DFT (r2SCAN) predicts that a neutral In vacancy in In2S3 in Cm (35-atom cell) has a net spin moment of the cell of 1 μB and a largest spin moment on one atom of 0.379 μB. mTASK predicts that the (010) surface of monoclinic CuAlSeTe in No. 9 (slab thickness = 8.2 Å) has an ionization energy of 5.0 eV. DFT (PBEsol) predicts that the (110) surface of orthorhombic Rh3Co7 in No. 38 (slab thickness = 7.8 Å) has a density of states within about 0.2 eV of the Fermi level of 1.199 states/eV per atom, a spin polarisation near the Fermi level of -40.45 % and a largest spin moment on one atom of 1.996 μB. hybrid DFT (HSE06) predicts that the Hf_Ta defect (site 1 of 3) in trigonal Ta3Nb5C4 in No. 156 (substitution level 1/12) (remark: doubtful: it includes the strain energy of another functional's geometry) has a substitution energy of 0.1 eV. DFT-LDA gives the (110) surface of monoclinic InGa4Al in No. 12 (slab thickness = 11.8 Å) (remark: doubtful) a density of states within about 0.2 eV of the Fermi level of 0.374 states/eV per atom. DFT (r2SCAN) gives the P_O defect (site 4 of 5) in monoclinic rubidium lanthanum tungstate (RbLaW2O8) in No. 12 (substitution level 1/16) (remark: doubtful: differences from other cells or methods may come from unequal k-meshes, smearings or other settings) a largest spin moment on one atom of 0.382 μB. DFT-LDA gives trigonal Nb2CSe2 in No. 164 (remark: doubtful: it includes the strain energy of another functional's geometry) a formation energy of -0.9 eV/atom. hybrid DFT (HSE06) gives the V_Si (q = 0) defect in monoclinic CoAlSi in No. 11 (36 atoms per supercell, pure elements as reference) (remark: doubtful: it includes the strain energy of another functional's geometry) a formation energy of 2.2 eV. DFT (r2SCAN) gives the Bi_Sn defect (site 2 of 2) in orthorhombic K3AuSn4 in No. 59 (substitution level 1/16) a lattice constant a of 6.924 Å, a lattice constant b of 12.72 Å, a lattice constant c of 6.570 Å, a mean distance from the doped site to its 4 nearest neighbours of 3.121 Å and a change in volume per atom of -0.576 %. BEEF-vdW gives the Zn_In defect in tetragonal Zr6InAl in No. 123 (substitution level 1/4) (remark: doubtful: it includes the strain energy of another functional's geometry) a substitution energy of 0.3 eV. HSE06+D3 predicts that a free-standing 2D crystal of rhombohedral MgPSe3 in No. 148 (thickness of 2 layers) has an ionization energy of 6.6 eV. SG4 predicts that orthorhombic Rb2TeSe2 in No. 36 has a formation energy of -0.8 eV/atom. DFT (PBEsol) predicts that a neutral Pt vacancy in W2IrPt in P4/mmm (36-atom cell) has a density of states within about 0.4 eV of the Fermi level of 0.647 states/eV per atom. hybrid DFT (HSE06) gives the (110) surface of monoclinic Rb2TaF2Br4 in No. 12 (slab thickness = 5.9 Å) (remark: doubtful: it includes the strain energy of another functional's geometry) a surface energy of 0.0 J/m2. DFT (PBEsol) gives the (001) surface of orthorhombic HoNiGe2 in No. 63 (slab thickness = 4.1 Å) a surface energy of 1.3 J/m2. DFT (r2SCAN) gives rhombohedral Hf3SnS8 in No. 166 a density of 5.420 g/cm³, a mean distance to the nearest neighbour of 2.551 Å, a lattice constant a of 7.317 Å, a lattice constant c of 18.05 Å, a mean distance from Sn to its 6 nearest neighbours of 2.578 Å and a mean distance from Hf to its 6 nearest neighbours of 2.550 Å. DFT-LDA predicts that a (110) thin film of NbPt4Pd2 (thickness t ≈ 11 Å (ordered-cell indices), Ni substitution at the outermost Pd sites) has a work function of 5.3 eV. PET-OMat-S (machine-learned potential) gives monoclinic MgAg2Zn6 in No. 12 (remark: doubtful: it relaxed to a cell whose proportions differ from the given one's by over 8%) a volume of 16 Å³/atom. DFT (r2SCAN) gives the Mn_Si defect (site 1 of 2) in palladosilicide (palladium silicide) (11.1% Mn substitution) a density of states within about 0.4 eV of the Fermi level of 0.278 states/eV per atom, a spin polarisation near the Fermi level of 4.17 %, a net spin moment of the cell of 4.714 μB and a largest spin moment on one atom of 4.225 μB. DFT (r2SCAN) predicts that the (100) surface of orthorhombic HgZn4Te5 in No. 44 (slab thickness = 8.7 Å) has an ionization energy of 5.4 eV. PBEsol+D3 gives tetragonal Ca5Se4Te in No. 87 a hole mass (harmonic mean over directions) of 0.371 m_e. TASK predicts that the (101) surface of tetragonal silver tetrabromomercurate (Ag2HgBr4) in No. 121 (slab thickness = 16.1 Å) has an electron affinity of 4.5 eV. DFT (r2SCAN) predicts that the Mn_Ir defect in tetragonal IrCoPt in No. 107 (substitution level 1/18) has a substitution energy of -1.0 eV. PBEsol+D3(BJ) predicts that the (10-10) surface of trigonal Cs3ClBr2 in No. 164 (slab thickness = 4.3 Å) has an ionization energy of 4.7 eV.